First-principles data

At the r²SCAN ΔSCF level, a Si atom (bonded to 4 O at 1.61 to 1.62 Å; 4.3 Å into the amorphous SiO2 from the electrode's outer plane) in a stack of amorphous SiO2 sandwiched between two Pt(111) electrodes (remark: atoms' shifts narrowly missed their lab check; one small model of the interface; the stack has a lower, rebuilt form; the oxide's binding energies are probably too high) shows a Fermi-level-referenced Si 2p binding energy (calibrated with one measured line) of 103.02 eV.
According to HSE06 on r²SCAN geometries, an O atom (bonded to 2 In and 2 Zn; 2.58 Å from the defect) at interstitial H (charge -1; as H on metal; nearest metals Zn at 1.6 Å, Zn at 1.9 Å, In at 2.0 Å, Zn at 2.2 Å and In at 3.4 Å) in amorphous In-Ga-Zn-O (In:Ga:Zn = 5:1:6) (remark: such values missed their lab check; a learned potential made the glass; usually not the lowest form at this charge) has a ¹⁷O quadrupole coupling C_Q (eQV_zz/h) of 2.39 MHz.
According to r²SCAN with semicore states, the 108 O atoms in amorphous In-Ga oxide (In:Ga = 3:1) (defect-free, quenched sample 7) (remark: such values missed their lab check; a learned potential made the glass) has a ¹⁷O C_Q magnitude averaged over all sites of 3.52 MHz, a mean absolute ¹⁷O C_Q of the 46 OM3 sites (M = metal) of 4.74 MHz and a mean absolute ¹⁷O C_Q of the 61 OM4 sites (M = metal) of 2.62 MHz.
According to DD-r²SCAN, the sulfur-zinc pair (S_{Si}–Zn_{Si}) in diamond cubic Si (in its lowest form at each charge) has a V_rel (q = 0) of 0.4 Å³, a dE_f/dε for biaxial strain in the (001) plane, tension positive, q = 0 of -3 meV/% and a slope of defect formation energy vs. axial tensile strain, uniaxial stress in the [110] direction, q = 0 of -1 meV/%.
According to r²SCAN-D4//ωB97X-D3(BJ), the gas-phase dissociative electron attachment e⁻ + MgH(NiPr2) → MgH⁻ + NiPr2 (remark: not checked against measurements) has a thermodynamic threshold energy at 0 K of 2.12 eV.
According to optB88-vdW//rev-vdW-DF2, the reaction AlH3F* + ZrF3* → ZrHF3* + AlH2F* on Al-terminated D023-ZrAl3(110) (remark: the same calculation in rev-vdW-DF2 missed its lab check) has a reaction barrier referenced to the separately adsorbed reactants of 0.34 eV.
At the optB88-vdW on rev-vdW-DF2 geometries level, an ordered monolayer of the phosphonic acid C12H11O3P (R-PO(OH)2 → RPO3H* + H*, R = biphenyl-4-yl, H* on a surface anion) on clean rutile SnO2 (110) surface (remark: not checked against measurements; sensitive to the slab's thickness; a small difference, which magnifies errors; at one density or more, not every molecule is bonded to the surface; at one density or more, protons moved, so the layer isn't quite the equation's product; at one density or more, a proton has passed between the heads, so the equation gives their average form) shows an incremental reaction energy per added molecule (3.11 → 4.66 nm⁻², negative if exothermic) of -2.2 eV.
At the HSE level, cadmium-site niobium (Nb_{Cd}) in wurtzite CdSe (P63mc, No. 186) (remark: spin-orbit coupling matters here, and is left out; less sure for a partly filled d or f shell) shows an E(+2/+1) - E_VBM of 0.60 eV and an E_CBM - E(+2/+1) of 0.99 eV.
At the r²SCAN+rVV10 level, an F atom (bonded to Mo, and to Hf of the surface; one of 3 alike) of intact adsorbed MoF6 on monoclinic HfO2 with a fluorinated (001) face carrying bridging fluorine at an areal density of 7.6 nm⁻² (coverage 0.95 per nm²) (remark: one of several forms of this termination; the surface is metastable, as it has a lower form; partly dissociated, with a bond stretched by over 18%; at best metastable, as a reacted form is lower) shows a F–Mo bond length of 2.17 angstrom, a F–Hf bond length to the surface of 2.15 angstrom and a z − z(top heavy atom of the adsorbate-free surface) of 1.1 angstrom.
At the r²SCAN level, an As vacancy near the interface of Al2O3 on In-terminated InAs(001) (5.1 Å into the InAs from interface 1, the upper cation-terminated (001) face of InAs against Al2O3, at a site bonded to 4 In) (remark: one site in one model; shallow levels aren't counted) shows a stable charge state q for EF anywhere in the InAs band gap of 1 e.
At the r²SCAN level, a Zn atom (bonded to 4 O; 3.48 Å from the defect) at an O vacancy (charge +2; the missing O was bonded to 1 Ga and 2 Zn; nearest metals Zn at 1.8 Å, Zn at 1.8 Å, Ga at 2.9 Å, Zn at 3.1 Å and Zn at 3.5 Å) in amorphous Ga-Zn oxide (Ga:Zn = 1:5) (remark: not checked against measurements; a learned potential made the glass; without the cell's charged background, about 0.2 eV higher per unit of positive charge; with the core hole its sign may differ) shows an initial-state Zn 1s core-level binding energy shift relative to the Zn average in the defect-free film of -0.20 eV and an initial-state Zn 1s core-level shift (CLS) from the same atom's binding energy in the pristine structure of -0.11 eV.
According to PBEsol on HSE06 geometries, a Si dangling bond (backed by two Ge and one O) with added Cl (charge 0; 0.5 Å into the amorphous SiO2 from the Si0.75Ge0.25/SiO2 interface at the channel's lower face; nearest its centre are Si at 1.0 Å, Cl at 1.0 Å and O at 2.1 Å) in a stack of HfO2/SiO2 on Si0.75Ge0.25(001) strained to Si (remark: atoms' shifts narrowly missed their lab check; one small model of the interface; the alloy is an ordered stand-in) has a defect-induced initial-state O 1s core-level shift for one atom 4.4 Å from the defect center of -0.04 eV, a defect-induced initial-state Ge 2p core-level shift for one atom 4.4 Å from the defect center of 0.03 eV, a defect-induced initial-state Si 2p core-level shift for one atom 4.4 Å from the defect center of 0.04 eV, a defect-induced initial-state Si 2p core-level shift for one atom 4.6 Å from the defect center of 0.05 eV, a defect-induced initial-state Si 2p core-level shift for one atom 4.7 Å from the defect center of 0.02 eV and a defect-induced initial-state O 1s core-level shift for one atom 4.7 Å from the defect center of -0.02 eV.
According to r²SCAN, InGaZnO4 in the R3m structure with 11.1% Ta occupancy of the Ga positions (dopant density 1.4×10²¹ cm⁻³) (crystal with Ga and Zn in separate layers, periodic array of neutral dopants, at the undoped r2SCAN lattice, site symmetry m, no spin-orbit coupling) (remark: the same calculation in HSE06 missed its lab check; another form is close in energy, and other methods may prefer it) has a computed doping-induced change in the separation of the host-like conduction and valence band edges of 0.075 eV.
At the PBE0-D3(BJ)//ωB97X-D3(BJ) level, the insertion In(CH3)3(g) + SiHCl(g) → In(SiHClCH3)(CH3)2(g) shows an enthalpy of reaction at 298 K of -252.5 kJ mol⁻¹.
According to r²SCAN, cleavage on the (110) plane of PbSe (Fm-3m) (cut between atomic planes 2.18 Å apart, with Pb and Se outermost on both sides) has a cohesive stress at a rigid separation of 1.05 Å of 5.72 GPa, a cohesive stress at a rigid separation of 1.4 Å of 4.34 GPa, a cohesive stress at a rigid separation of 1.9 Å of 2.62 GPa, a cohesive stress at a rigid separation of 2.6 Å of 1.18 GPa and a cohesive stress at a rigid separation of 3.6 Å of 0.34 GPa.
At the r²SCAN on r²SCAN+rVV10 geometries level, the reaction Ta-N + HCl → Ta-Cl + H-N of one molecule with one Ta-N bond in a-Ta3N5 (lowest found in a search over such bonds) (remark: the same calculation in r2SCAN+rVV10 missed its lab check on reaction energies; a learned potential made the glass; the search is unsure in glasses with a metal; the attacked bond doesn't fully break) shows a ΔrE relative to the infinitely separated molecule and glass, negative if exoergic of -0.69 eV.
According to HSE, interstitial Co in MgAl2O4 spinel (Fd-3m) (with the pure elements as reservoirs) (remark: a lower state may be missing; a hybrid suits this metal reservoir poorly; not checked against measurements) has a formation energy in the -1 charge state with the Fermi level at the valence band maximum of 13.57 eV.
According to r²SCAN, a Ga atom (bonded to 4 O and 1 H; to 4 O without the defect; 1.75 Å from the defect) at an O vacancy holding one H (charge +1; as H on metal; the missing O was bonded to 2 Ga and 1 Zn; nearest metals Ga at 1.7 Å, Zn at 2.2 Å, Ga at 2.2 Å, Zn at 2.8 Å and Ga at 3.2 Å) in amorphous In-Ga-Zn-O (In:Ga:Zn = 2:3:1) (remark: not checked against measurements; a learned potential made the glass; includes a lasting rearrangement of the glass; without the cell's charged background, about 0.2 eV higher per unit of positive charge; with the core hole its sign may differ) has an initial-state Ga 1s core-level binding energy shift relative to the Ga average in the defect-free film of 0.62 eV and an initial-state Ga 1s core-level shift (CLS) from the same atom's binding energy in the pristine structure of 0.58 eV.
According to r²SCAN-D4//ωB97X-D3(BJ), Sc–CHMe2 bond dissociation in gas-phase Sc(CHMe2)Cl2, giving ScCl2 + CHMe2 (remark: not checked against measurements) has a 0 K bond dissociation energy of 2.62 eV.
At the RPBE level, one Hf adatom at the triangular-microfaceted B step of the Pt(111) surface (remark: the same calculation in r2SCAN+rVV10 missed its lab check on metal adatoms; the adatom is metastable, as it's lower once it enters or rearranges the surface; the program warned about an electronic state) shows an E_ads(step foot) relative to the gas-phase atom (negative = exothermic) of -8.386 eV.
According to LDA, wurtzite Al0.67Sc0.33N alloyed with Zn at 4.17% of the metal sites and O at 4.17% of the non-metal sites (stress-free, one quasi-random Al30Sc16Zn2N46O2 cell, uniform polarization reversal through the layered hexagonal structure) (remark: not checked against measurements) has a ΔEsw (switching barrier) of 54.2 meV per formula unit and an energy of the polarization-reversed state with respect to the starting state, for a fixed dopant arrangement of 8.8 meV per formula unit.
At the rev-vdW-DF2//r²SCAN+rVV10 level, the reaction Y-O-H* + SiH3(NiPr2) → Y-O-SiH3* + HNiPr2 (next cycle's ligand exchange; following O-H* + YCp3 → O-Y(C5H5)2* + CpH and then O-Y(C5H5)2* + H2O → O-Y(C5H5)(OH)* + CpH and then O-Y(C5H5)(OH)* + H2O → O-Y(OH)2* + CpH; the grafted Y is bonded to three O and one OH of the surface) on α-cristobalite SiO2(101) surface with 4.9 single silanol groups/nm² (1.63 nm² cell) (remark: not checked against measurements; a surface group had already gained or lost an atom, unlike in the equation; the reference surface relaxed to a lower form; the starting fragment isn't quite the equation's) shows an adsorption energy prior to reaction (negative values indicate binding) of -0.71 eV, a ΔE from infinitely separated reactants to infinitely separated products of -0.85 eV, a reaction energy from isolated reactants to adsorbed products (before desorption) of -1.25 eV and a ΔE for desorption of the volatile product of 0.40 eV.
At the HSE level, a substitutional antimony impurity (Sb_{C}) in cubic diamond (C) (charge 0, spin 1/2, about C3v symmetry, nucleus: C with 4 C at 1.54 to 1.55 Å, 6.13 Å from the atom with the most spin) (remark: the cell is far too small for this state) shows a ¹³C isotropic hyperfine parameter a_iso of 36.0 MHz, a dipolar part of the ¹³C hyperfine interaction, (A∥ − A_iso)/2 of 0.03 MHz, an integrated spin magnetization in the atom's Voronoi volume of 0.006 electrons, a s-projected spin magnetization within the atom's PAW sphere of 0.004 electrons and a Np↑ − Np↓ in the atom's PAW sphere of 0.001 electrons.
At the RPBE//r²SCAN+rVV10 level, the reaction Zn(C2H5)2(g) → ZnC2H5* + C2H5* (dissociative adsorption; ZnC2H5 goes to the P atom and C2H5 to the Ga atom) at two bonded surface atoms (bare Ga and bare P) on clean GaP(110) (1.25 nm² cell) (remark: not checked against measurements) shows an adsorption energy prior to reaction (negative values indicate binding) of 0.30 eV and an E_rxn of the product vs. separated reactants of -0.52 eV.